Calculated properties

| compound | system | theory | remark | calculated dopant-induced band-gap change ΔE<sub>g</sub> between host-derived band edges [eV] |
|---|---|---|---|---|
| 2H-phase WSe<sub>2</sub> (P63/mmc) with 1% Sb-for-Se substitution (dopant concentration 3.2×10²⁰ cm⁻³) | bulk layered crystal, periodic array of neutral dopants, at the undoped r2SCAN+rVV10 lattice, no spin-orbit coupling | TASK on r2SCAN+rVV10 geometries | the same calculation in HSE06 missed its lab check | -0.032 |
| γ-InSe (R3m) with P on 6.25% of the Se sites (1.1×10²¹ cm⁻³) | bulk layered crystal, periodic array of neutral dopants, site beside 3 In (in its layer's lower half, along z), at the undoped r2SCAN+rVV10 lattice, site symmetry 3m, no spin-orbit coupling | HSE06 on r2SCAN+rVV10 geometries | this method missed its lab check; another form is close in energy, and other methods may prefer it | -0.215 |
| Cl-doped InP (F-43m, 6.1×10²⁰ cm⁻³, 3.12% of P sites substituted) | periodic array of neutral dopants, at the undoped r2SCAN+rVV10 lattice, site symmetry m, no spin-orbit coupling | r2SCAN | not checked against measurements; the host is distorted throughout the cell; other states lie between the host-like edges | 0.138 |
| Sc-doped InP (F-43m, 6.1×10²⁰ cm⁻³, 3.12% of In sites substituted) | periodic array of neutral dopants, at the undoped r2SCAN+rVV10 lattice, no spin-orbit coupling | LAK on r2SCAN geometries | the same calculation in HSE06 missed its lab check | 0.122 |